Calculations on the neutral Pd vacancy (V$_{\mathrm{Pd}}$) (site 1 of 4) in Ca$_{2}$MnPd$_{9}$ in #123 (24-atom cell) with GGA-PBEsol yield a D(E) averaged from about 0.4 eV below to about 0.4 eV above E$_{F}$ of 0.805 states/eV per atom, an electron spin polarization in an energy window around E$_{F}$ of 5.06 %, a total spin moment per cell of 8.761 μB and a largest on-site spin moment of 3.839 μB.
Calculations on the (101) surface of Nb$_{4}$CoAs in #124 (7.8 Å film) with WC yield a D(E) averaged from about 0.2 eV below to about 0.2 eV above E$_{F}$ of 0.946 states/eV per atom.
With r²SCAN, we obtain for the (110) surface of YbPdBi in #216 (11.7 Å film) (remark: doubtful) a D(E) averaged from about 0.2 eV below to about 0.2 eV above E$_{F}$ of 5.702 states/eV per atom.
With mBEEF, we obtain for a Ga dopant on an In site (Ga$_{\mathrm{In}}$) (next to 12 In) in YIn$_{7}$ in #225 (1 in 28) a D(E) averaged from about 0.4 eV below to about 0.4 eV above E$_{F}$ of 0.461 states/eV per atom.
Calculations on Au12Cu3Zn in P4/mmm with r²SCAN yield a formation enthalpy of -0.05 eV per atom.
Calculations on CaPdSeO$_{6}$ in #149 with GGA-PBEsol yield a G$_{H}$ of 57.00 GPa, a Young's modulus E in the Hill approximation of 147.1 GPa, an elastic stiffness constant C$_{11}$ of 261.3 GPa, an elastic stiffness constant C$_{12}$ of 120.3 GPa and an elastic stiffness constant C$_{13}$ of 63.20 GPa.
Calculations on Ta3Nb2Au in Cmmm with r²SCAN yield a volume per atom of 17.7 Å^3/atom.
With vdW-DF3-opt2, we obtain for a film with its surfaces parallel to the (101) planes of Ti$_{2}$Ni (about 14 Å thick ({310} on the underlying cubic axes), with Sc for the outermost Ti) a work function Φ of 3.08 eV.
Calculations on the (11-20) surface of trigonal Li$_{2}$ZrF$_{6}$ (7.5 Å film) with HISS yield a computed energy band gap of 7.49 eV.
Calculations on Rb$_{3}$BiS$_{4}$ in #217 with revTPSS yield an average electron effective mass of 1.03 m_e.
With PBEsol+DMFT, we obtain for Ag$_{2}$FeSnSe$_{4}$ in #31 a maximum long-time d-shell magnetic moment in the paramagnetic phase of 3.840 μB and a largest instantaneous d-shell magnetic moment of 3.885 μB.
With HSE06, we obtain for the (010) surface of Mg$_{2}$SiO$_{4}$ in #70 (11.6 Å film) a mean NN distance of 1.728 Å, a film thickness t from the outermost nuclear positions of 11.11 Å and a minimum nearest-neighbour distance of 1.601 Å.